DFT results

* solid In2(C2H6NO)2(Me)4 (C2H6NO has SMILES CN(C)[O-]), molecular crystal, space group P21/c, 2 formula units per primitive cell, hypothetical packing copied from the Ga analogue: rev-vdW-DF2 (remark: the real compound may be bridged, and far less volatile) shortest intermolecular In-C contact 4.12 Å